{"formula": "bare α-quartz SiO2(0001), closed by siloxane bridges", "case": "etch step (*O)2SiF2 + HF(g) → (*O)SiF3 + *OH (HF breaking the Si-O back bond; once the site has reacted with 2 HF), 1.44 nm² cell", "xc": "HSE06-D3(BJ)//r²SCAN+rVV10 with a CCSD(T) cluster correction", "remark": "r2SCAN+rVV10 missed its lab check on barriers", "Ea (from the adsorbed state) [eV]": 1.03, "transition state energy ETS referenced to the free reactants [eV]": 0.82, "ΔE‡_rev [eV]": 1.06}
{"formula": "Ge(100)-(2×1), with one H on each dimer atom", "case": "etch step (*Ge)2(*GeH)Ge• + CH2F2(g) → (*Ge)2(*GeH)GeF + CH2F(g) (the dangling bond taking F from CH2F2), 1.28 nm² cell", "xc": "HSE06-D3(BJ)//r²SCAN+rVV10 with a ωB97M-V cluster correction", "remark": "r2SCAN+rVV10 missed its lab check on barriers; semilocal DFT tends to lower or remove radicals' barriers", "Ea (from the adsorbed state) [eV]": 1.67, "transition state energy ETS referenced to the free reactants [eV]": 1.46, "reverse barrier height measured from the adsorbed product state [eV]": 1.27, "maximum energy increase from any state to any later state along the reaction path, counting desorption [eV]": 1.67}
{"formula": "Si(111) with all top-layer Si atoms singly H-terminated", "case": "reaction Si-H* + SiH3(NiPr2) → Si-SiH3* + HNiPr2 (ligand exchange on a hydrogen-ended surface), 1.15 nm² supercell", "xc": "RPBE//r²SCAN+rVV10", "remark": "not checked against measurements; a lower path may exist", "largest minimum-to-saddle energy rise [eV]": 1.31, "reverse Ea, largest rise from a local minimum to a saddle along the reverse path [eV]": 1.36}